Simulation summary

HSE06 gives NaCd2InS4 in Cm a position of the strongest Raman peak above 50 cm⁻¹ (HSE06) of 343 1/cm, a HSE06 differential Raman cross section per unit volume of the most intense peak above 50 cm⁻¹ of 92.0 10⁻⁹ per cm and steradian, a sum of HSE06 scattering efficiencies of all Raman peaks above 50 cm⁻¹ excluding longitudinal optical phonons of 491.5 10⁻⁹ per cm and steradian, a HSE06 area fraction of the strongest peak in the Raman spectrum of 19 % and a frequency of the highest optical mode at Γ calculated with the HSE06 hybrid functional, neglecting LO–TO splitting of 343 1/cm.